Computed values

1. Ag<sub>3</sub>AsSe<sub>3</sub> (R3c): r²SCAN electron density of states mass 0.99 m_e, effective density of conduction states at 300 K 2.5e+19 per cm³, distance to the next conduction band 0.32 eV, hole mass 0.49 m_e, hole density of states mass 0.51 m_e, effective density of valence states at 300 K 9.3e+18 per cm³